Calculated properties

MoGeSi (space group Fdd2), (010) surface, 11.0 Å film; PET-MAD-S 1.6 (machine-learned potential); γ_surf: 1.57 J/m²
Ga2Al3As5 (space group Imm2); GFN1-xTB (tight binding); V/N: 22.6 Å³/atom
BP, 2D form; DFT (PBE); ionization potential: 5.13 eV
WNbSSe3 (space group Pmm2), Nb-site vanadium (next to 4 S and 2 Se), 1 in 4; optB88-vdW (remark: doubtful: the cells may differ in a second way, such as a distortion that only some of them made, so their differences needn't come from the stated change); average DOS within approximately ±0.4 eV of the Fermi level: 0.417 states/eV per atom
CoCuSn2 (space group P-3m1); DFT (PBE); average DOS within approximately ±0.2 eV of the Fermi level: 0.635 states/eV per atom
Zr5Al2C3 (space group C2/m), neutral C-on-Al antisite, 30-atom cell; DFT (PBEsol); mean outward displacement of first-shell atoms from the defect site: -0.039 angstrom; largest displacement of a host atom: 0.176 angstrom
pyrite-type NiS2 (space group Pa-3), (001) surface, 8.3 Å film; DFT (LDA); average DOS within approximately ±0.2 eV of the Fermi level: 0.601 states/eV per atom
Ir2Se3(0 1 0) surface (space group Pbcn), 12.6 Å film; LAK; ionization potential: 5.26 eV
CdYRbAs2(0 1 0) surface (space group Cmc21), 22.5 Å film; PBE0@PBE; calculated band-gap energy: 1.66 eV
SnCuAg2(1 0 0) surface (space group Pmn21), 4.7 Å film; DFT (PBE); average DOS within approximately ±0.2 eV of the Fermi level: 0.540 states/eV per atom
Zr4CN3(0 1 0) surface (space group C2/m), 6.4 Å film; MACE-MPA-0 (machine-learned potential); γ_surf: 2.44 J/m²
NbTaPdS6 (space group Cm), neutral S vacancy (site 1 of 6), 27-atom cell; r²SCAN+D3(BJ); mean outward displacement of first-shell atoms from the defect site: 0.125 angstrom; largest displacement of a host atom: 0.294 angstrom
shandite Sn2Co3S2, Sn-site Sb (8-fold site), 12.5% Sb; DFT (PBEsol); total spin moment per cell: 4.989 μ_B; largest atomic spin magnetic moment: 0.429 μ_B
Nb2CAs MAX phase (space group P63/mmc), neutral As-on-C antisite defect, 32-atom cell, from the pure elements; DFT (r2SCAN); energy of formation: 2.14 eV
Ni5CoFe4Ru2 (space group I4mm); PET-OMat-S (machine-learned potential); formation enthalpy: 0.04 eV/atom
NiW3(1 1 1) surface (space group Pm-3m), 8.9 Å film; EAM (force field); γ_surf: 2.08 J/m²
TiSnBa2O6 (space group Fm-3m), Ti-site Fe, 1 in 4; DFT (PBEsol) (remark: doubtful); total spin moment per cell: 4 μ_B
TiVS2 (space group Pmc21); DFT (PBEsol); unit-cell edge length a: 3.256 angstrom; length of lattice vector b: 5.782 angstrom; c-axis length: 5.884 angstrom; ρ_calc: 4.885 g cm⁻³; mean nearest-neighbour (NN) spacing: 2.339 angstrom; minimum nearest-neighbour distance: 2.330 angstrom
ScAlN2 (space group P-6m2), neutral Sc vacancy, 48-atom cell; DFT (PBE) (remark: doubtful: the moment doesn't fit the electron count, so bands are partly filled on this k-mesh); total spin moment per cell: 0.702 μ_B; largest atomic spin magnetic moment: 0.043 μ_B
Zn2MgO3(0 1 0) surface (space group Imm2), 9.8 Å film; DFT (PBE); γ_surf: 0.91 J/m²
4H-SiC(10-10) surface, 8.0 Å film, hydrogen-capped; PBE+D3(BJ); electron affinity: 2.28 eV
Cu2AlGaS4 (space group I-4), neutral Cu-on-Al antisite, 32-atom cell; DFT (PBE); calculated largest spacing between adjacent energy levels near the Fermi level: 1.071 eV; calculated energy of the lowest unoccupied state relative to the highest occupied state: 0.000 eV
NbSiC2 (space group P3m1), Nb-site Y (site 2 of 3), 1 in 9; DFT (r2SCAN); average DOS within approximately ±0.4 eV of the Fermi level: 0.279 states/eV per atom
ordered GaP0.5Sb0.5(1 1 0) surface (space group Pmn21), 10.7 Å film; HSE03; electron affinity: 3.79 eV
Mo2Ta2CN(1 0 0) surface (space group I-4m2), 4.3 Å film; DFT (PBEsol); mean nearest-neighbour (NN) spacing: 2.096 angstrom; slab thickness between the outermost nuclei: 2.896 angstrom; minimum nearest-neighbour distance: 2.062 angstrom
Ru7Mo (space group Cmm2), neutral Ru vacancy (site 4 of 4), 32-atom cell; DFT (PBEsol); average DOS within approximately ±0.4 eV of the Fermi level: 0.943 states/eV per atom
Cu7Pd (space group Pmmm), neutral Cu vacancy (site 1 of 4), 32-atom cell; DFT (LDA); average DOS within approximately ±0.4 eV of the Fermi level: 0.316 states/eV per atom
Pb2MoZrHf2(0 0 1) surface (space group Immm), 7.6 Å film; DFT (PBE); average DOS within approximately ±0.2 eV of the Fermi level: 0.612 states/eV per atom
ordered Ba0.5Ca0.5Al2Ga2 (space group Cmmm); MACE-MPA-0 (machine-learned potential); G_Hill: 27.60 GPa; VRH Young's modulus: 69.70 GPa; highest phonon frequency at q = 0 for the cell used in the calculation: 239.6 cm⁻¹; energy relative to the composition-weighted average of BaCaAl8 and BaCaGa8 in their Cmmm forms: -47.50 meV/atom
Mg2CaSb2(0001) surface (space group P-3m1), 7.5 Å film; DFT (PBE); calculated band-gap energy: 1.53 eV
ZrRbCsF6 (space group P-3m1); DFT (r2SCAN); unit-cell edge length a: 6.276 angstrom; c-axis length: 9.722 angstrom; ρ_calc: 4.242 g cm⁻³; mean nearest-neighbour (NN) spacing: 2.237 angstrom; average distance d_avg from Cs to the 12 nearest atoms: 3.138 angstrom
Pb3SSe2(11-20) surface (space group P-3m1), 8.7 Å film; DFT (r2SCAN); calculated band-gap energy: 1.53 eV